With r2SCAN, we obtain for Y3InS6 (yttrium indium sulfide) in Pnnm an elastic constant (C11) of 125 GPa, an elastic constant (C12) of 69.3 GPa, an elastic constant (C13) of 48.7 GPa, an elastic constant (C22) of 148 GPa, an elastic constant (C23) of 51.1 GPa and an elastic constant (C33) of 157 GPa.